Calculated properties

## substitutional V on the Ta site in amorphous Cu50Ta50, mean over sites
r²SCAN results
remark: this method missed its lab check; a learned potential made the glass; only 2 sites gave a value; sites were chosen for an easy hop of the host's atom
difference in vacancy-mediated diffusion activation energy from Ta self-diffusion, taken as barrier difference less vacancy binding energy: 0.18 eV

## Bi on Ta's site in amorphous Ta50N32O18, mean over sites
r²SCAN results
remark: not checked against measurements; a learned potential made the glass; some hops end in hardly any well; some hops differ from the host atom's; only 2 sites gave a value; sites were chosen for an easy hop of the host's atom
difference in vacancy-mediated diffusion activation energy from Ta self-diffusion, taken as barrier difference less vacancy binding energy: -1.06 eV

## substitutional Bi on the Ta site in amorphous TaC, mean over sites
r²SCAN results
remark: not checked against measurements; a learned potential made the glass; some hops don't start from their lowest state; some hops differ from the host atom's; only 1 site gave a value; sites were chosen for an easy hop of the host's atom
difference in vacancy-mediated diffusion activation energy from Ta self-diffusion, taken as barrier difference less vacancy binding energy: -1.67 eV

## P on Ta's site in amorphous Ta50N32O18, mean over sites
PBEsol on r2SCAN geometries results
remark: not checked against measurements; a learned potential made the glass; other atoms move most in some hops; some hops differ from the host atom's; only 2 sites gave a value; sites were chosen for an easy hop of the host's atom
difference in vacancy-mediated diffusion activation energy from Ta self-diffusion, taken as barrier difference less vacancy binding energy: 0.45 eV